First-principles data

* otherwise H-terminated Si(111), band of the umbrella of GeH3 bonded to Si (2 modes per cell) at the reacting site after the step Ge2H6(g) → GeH3* + GeH3* (at two neighbouring top atoms (bare Si and bare Si)), 1.2 nm² surface cell: rev-vdW-DF2 (remark: not checked against measurements; the product may have lower forms) integrated IR absorption intensity per cell, polarised along the surface normal 130 km/mol
* α-cristobalite SiO2(101) with 4.9 single silanols per nm², reaction O-AlH2(NEtMe2)* + H2O → O-AlH(OH)(NEtMe2)* + H2 (co-reactant's ligand exchange; following O-H* + AlH3(NEtMe2) → O-AlH2(NEtMe2)* + H2; the grafted Al is bonded to one O of the surface), 1.63 nm² cell: rev-vdW-DF2//r2SCAN+rVV10 (remark: not checked against measurements) initial-state adsorption energy ΔE_ads (negative if energetically favourable) -0.71 eV, net energy change from isolated reactants to isolated products -1.53 eV, reaction energy ΔEr before product desorption, referenced to the separated reactants -1.60 eV, energy required to desorb the gaseous product 0.07 eV